Simulation summary

aluminum [Fm-3m, no. 225], Be substituting for Al at the unstable stacking fault for 1/6[11-2] slip on (111); PBEsol on r²SCAN geometries (remark: not checked against measurements); ΔE_seg (site adjacent to the fault plane, nearest position, negative = segregation favored) 0.019 eV; ΔE_seg (most favorable site near the fault, negative = segregation favored) -0.010 eV
low-density non-crystalline InGaZnO4 (mass density 4.75 g/cm³), H atom (neighbours Ga at 1.57 Å (which has 3 O), Zn at 2.08 Å (4 O); nearest O at 2.43 and 2.77 Å) at an O vacancy holding one H (charge -1; as H on metal; the missing O was bonded to 2 In, 1 Ga and 1 Zn; nearest metals Zn at 2.1 Å, Ga at 2.2 Å, In at 2.6 Å, Ga at 3.2 Å and In at 3.2 Å); LAK on r²SCAN geometries (remark: such values missed their lab check, which had only other elements; a learned potential made the glass; it may ionize in a larger cell; metals trap two of the electrons, and in HSE06 such forms are almost never as stable as charge +1; includes a lasting rearrangement of the glass); quadrupolar coupling C_Q(²H) 0.085 MHz; electric field gradient asymmetry parameter 0.10